Computed values

formula, space group, case, theory, remark, bond length d of the most stretched V–V pair at a tensile strain of 27.5% [Å], bond length d of the most stretched V–V pair at a tensile strain of 30% [Å], bond length d of the most stretched V–V pair at a tensile strain of 32.5% [Å], bond length d of the most stretched V–V pair at a tensile strain of 35% [Å], bond length d of the most stretched V–V pair at a tensile strain of 37.5% [Å], bond length d of the most stretched V–V pair at a tensile strain of 40% [Å]
cubic V (vanadium), "Im3̄m, no. 229", "stretched along [111], otherwise unconstrained", r2SCAN, past the first instability in r2SCAN, 3.293, 3.358, 3.422, 3.487, 3.551, 3.616